When a Ga atom (bonded to 4 O at 1.84 to 1.88 Å) in amorphous In-Ga-Zn-O (In:Ga:Zn = 3:1:2) (defect-free quenched configuration #3) is calculated with r2SCAN with semicore states (remark: such values missed their lab check; a learned potential made the glass), the gallium-71 quadrupolar coupling C_Q is 15.8 MHz.

We ran r2SCAN on a Ga atom (bonded to 4 O; 2.86 Å from the defect) at an O vacancy holding two H (charge +2; as one H on metal and a hydroxyl; the missing O was bonded to 2 Ga and 2 Zn; nearest metals Ga at 1.8 Å, Zn at 2.6 Å, Zn at 2.9 Å, Ga at 3.0 Å and Zn at 3.1 Å) in non-crystalline Ga-Zn oxide of metal composition Ga:Zn = 1:1 (remark: such values missed their lab check; a learned potential made the glass) and found that its gallium-71 quadrupolar coupling C_Q is -16.9 MHz and its quadrupole asymmetry parameter η is 0.74.

We ran LAK on r2SCAN geometries on a Ga atom (bonded to 4 O; 2.28 Å from the defect) at interstitial H (charge -1; as a hydroxyl; nearest metals Ga at 2.3 Å, Ga at 2.5 Å, In at 2.7 Å, In at 2.9 Å and Ga at 2.9 Å) in a-InGaZnO₄ obtained at a quenching rate of 3 K ps⁻¹ (remark: such values missed their lab check; a learned potential made the glass; it may ionize in a larger cell; metals trap two of the electrons, and in HSE06 such forms are almost never as stable as charge +1; includes a lasting rearrangement of the glass) and found that its gallium-71 quadrupolar coupling C_Q is -21.2 MHz.

When a Ga atom (bonded to 5 O; 3.97 Å from the defect) at an O vacancy (charge +2; the missing O was bonded to 2 In and 1 Zn; nearest metals In at 2.2 Å, In at 2.5 Å, Zn at 2.7 Å, Ga at 3.4 Å and Ga at 3.5 Å) in amorphous In-Ga-Zn oxide (In:Ga:Zn = 1:3:2) is calculated with LAK on r2SCAN geometries (remark: such values missed their lab check; a learned potential made the glass; includes a lasting rearrangement of the glass), the gallium-71 quadrupolar coupling C_Q is -11.8 MHz.

When a Ga atom (bonded to 4 O at 1.83 to 1.85 Å) in non-crystalline Ga-Zn oxide of metal composition Ga:Zn = 2:1 (defect-free quenched configuration #1) is calculated with LAK on r2SCAN geometries (remark: such values missed their lab check; a learned potential made the glass), the gallium-71 quadrupolar coupling C_Q is -10.9 MHz.

When a Ga atom (bonded to 4 O and 1 H; to 4 O without the defect; 2.04 Å from the defect) at an O vacancy holding one H (charge -1; as H on metal; the missing O was bonded to 3 Ga; nearest metals Ga at 2.1 Å, Ga at 2.2 Å, Ga at 2.3 Å, Ga at 3.1 Å and Ga at 3.7 Å) in amorphous In-Ga oxide (In:Ga = 1:5) is calculated with LAK on r2SCAN geometries (remark: such values missed their lab check; a learned potential made the glass; metals trap two of the electrons, and in HSE06 such forms are almost never as stable as charge +1; includes a lasting rearrangement of the glass), the gallium-71 quadrupolar coupling C_Q is 19.1 MHz.

We ran LAK on r2SCAN geometries on a Ga atom (bonded to 4 O; 3.70 Å from the defect) at an O vacancy (charge 0; the missing O was bonded to 1 In, 1 Ga and 1 Zn; nearest metals Ga at 1.5 Å, In at 1.9 Å, Zn at 2.5 Å, Ga at 3.4 Å and Zn at 3.5 Å) in amorphous In-Ga-Zn-O (In:Ga:Zn = 2:1:1) (remark: such values missed their lab check; a learned potential made the glass; the sign means little, as η is near 1) and found that its gallium-71 quadrupolar coupling C_Q is -9.4 MHz.

When a Ga atom (bonded to 5 O; 3.21 Å from the defect) at an O vacancy (charge +2; the missing O was bonded to 4 Ga; nearest metals Ga at 1.9 Å, Ga at 2.1 Å, Ga at 2.4 Å, Ga at 2.6 Å and Ga at 3.1 Å) in amorphous Ga2O3 is calculated with LAK on r2SCAN geometries (remark: such values missed their lab check; a learned potential made the glass), the gallium-71 quadrupolar coupling C_Q is -15.6 MHz.

We ran r2SCAN on a Ga atom (with a share of the trapped electrons; neighbours O at 1.91, 1.93 and 1.93 Å; nearest metal Zn at 2.54 Å; 1.61 Å from the defect) at an O vacancy (charge 0; the missing O was bonded to 2 Ga and 2 Zn; nearest metals Zn at 1.6 Å, Ga at 1.6 Å, Zn at 2.2 Å, Ga at 2.3 Å and Ga at 3.2 Å) in amorphous Ga-Zn oxide (Ga:Zn = 5:1) (remark: such values missed their lab check; a learned potential made the glass) and found that its gallium-71 quadrupolar coupling C_Q is -21.6 MHz and its quadrupole asymmetry parameter η is 0.83.

We ran r2SCAN on a Ga atom (bonded to 5 O; 2.33 Å from the defect) at interstitial H (charge -1; as a hydroxyl; nearest metals Ga at 2.3 Å, Ga at 2.6 Å, Ga at 2.7 Å, In at 2.8 Å and Ga at 3.1 Å) in non-crystalline In-Ga oxide of metal composition In:Ga = 1:2 (remark: such values missed their lab check; a learned potential made the glass; metals trap two of the electrons, and in HSE06 such forms are almost never as stable as charge +1; includes a lasting rearrangement of the glass) and found that its gallium-71 quadrupolar coupling C_Q is 26.2 MHz and its quadrupole asymmetry parameter η is 0.67.

When a Ga atom (bonded to 4 O; 3.13 Å from the defect) at interstitial H (charge -1; as H on metal; nearest metals Ga at 1.6 Å, Zn at 2.0 Å, Zn at 2.8 Å, Zn at 2.9 Å and Zn at 3.1 Å) in amorphous Ga-Zn oxide (Ga:Zn = 1:5) is calculated with LAK on r2SCAN geometries (remark: such values missed their lab check; a learned potential made the glass; usually not the lowest form at this charge; includes a lasting rearrangement of the glass), the gallium-71 quadrupolar coupling C_Q is -19.1 MHz.

When a Ga atom (bonded to 5 O at 1.87 to 2.15 Å) in amorphous In-Ga-Zn-O (In:Ga:Zn = 1:1:2) (defect-free quenched configuration #4) is calculated with HSE06 on r2SCAN geometries (remark: such values missed their lab check; a learned potential made the glass), the gallium-71 quadrupolar coupling C_Q is -12.7 MHz.

We ran r2SCAN on a Ga atom (bonded to 4 O; to 5 O without the defect; 2.45 Å from the defect) at interstitial H (charge -1; as H on metal; nearest metals In at 1.9 Å, Ga at 2.4 Å, In at 2.6 Å, Ga at 2.9 Å and In at 3.0 Å) in amorphous In-Ga oxide (In:Ga = 2:1) (remark: such values missed their lab check; a learned potential made the glass; usually not the lowest form at this charge) and found that its gallium-71 quadrupolar coupling C_Q is -17.9 MHz and its quadrupole asymmetry parameter η is 0.56.

We ran LAK on r2SCAN geometries on a Ga atom (bonded to 4 O at 1.81 to 1.88 Å) (the higher in coupling of 2 such) in amorphous In-Ga-Zn-O (In:Ga:Zn = 4:1:1) (defect-free quenched configuration #2) (remark: such values missed their lab check; a learned potential made the glass) and found that its gallium-71 quadrupolar coupling C_Q is 14.5 MHz.

We ran r2SCAN on a Ga atom (bonded to 4 O; 3.61 Å from the defect) at an O vacancy holding one H (charge +1; as H on metal; the missing O was bonded to 2 Ga and 2 Zn; nearest metals Ga at 1.7 Å, Zn at 2.5 Å, Zn at 2.7 Å, Zn at 3.4 Å and Ga at 3.6 Å) in amorphous Ga-Zn oxide (Ga:Zn = 1:2) (remark: such values missed their lab check; a learned potential made the glass; includes a lasting rearrangement of the glass; the sign means little, as η is near 1) and found that its gallium-71 quadrupolar coupling C_Q is -7.1 MHz and its quadrupole asymmetry parameter η is 1.

We ran r2SCAN on a Ga atom (bonded to 4 O; 2.83 Å from the defect) at an O vacancy holding one H (charge +1; as H on metal; the missing O was bonded to 1 In and 2 Ga; nearest metals Ga at 1.8 Å, Ga at 2.2 Å, In at 2.5 Å, Ga at 2.8 Å and In at 3.6 Å) in amorphous In-Ga oxide (In:Ga = 1:1) (remark: such values missed their lab check; a learned potential made the glass) and found that its gallium-71 quadrupolar coupling C_Q is 30.1 MHz and its quadrupole asymmetry parameter η is 0.33.